DFT results

We ran PET-MAD-S 1.6 (machine-learned potential) on the (1 1 1) L12 Au₃Cu surface (6.9 Å thick film) and found that its surface energy is 1.0 J/m².
When the (110) surface of beta-SrSi2 (space group I41/amd) (6.3 Å film) is calculated with PBE, the surface energy is 0.6 J/m².